Calculated properties

Within hybrid DFT (HSE06), Na3Ag3W2O6F6 (R-3, no. 148) is found to have a theoretical minimum direct energy gap of 4.31 eV, a theoretical band gap with SOC of 3.97 eV and a theoretical min. direct gap (incl. SOC) of 4.21 eV.
Within DFT (r2SCAN), Ce3Ni2B2N3 (I4/mmm, no. 139) is found to have a C11 of 254 GPa, a C12 of 122 GPa, a C13 of 95.3 GPa, a C33 of 300 GPa, a C44 of 92.0 GPa and a C66 of 121 GPa.
Within DFT (r2SCAN), Mg4Pd5Bi4 (R3m, no. 160) is found to have an average volume of magnesium atoms by Bader partitioning of 6.7 Å³, an average volume of palladium atoms by Bader partitioning of 25.3 Å³ and an average volume of bismuth atoms by Bader partitioning of 30.7 Å³.
ScMgCu2Ga2 (P-3m1) was studied in DFT (r2SCAN), where its free-carrier plasma energy without interband screening equals 5.86 eV, its lowest bare plasma energy over all polarisations equals 5.28 eV, its energy of the lowest-lying plasmon equals 13.76 eV, its plasmonic figure of merit −ε′/ε″ at 633 nm equals 0.26, its solar absorptivity of the opaque material equals 39 % and its daylight transmittance of a 10 nm film equals 37 %.